Formula  Method  Remark  Migration barrier of the Cl interstitial or interstitialcy (along [1-10]) [eV]  Migration barrier of the Cl interstitial or interstitialcy (along [33-2]) [eV]
Cl diffusion along the Σ11 (113)[1-10] symmetric tilt grain boundary in bcc Mo  r²SCAN  this method missed its lab check  0.94  3.58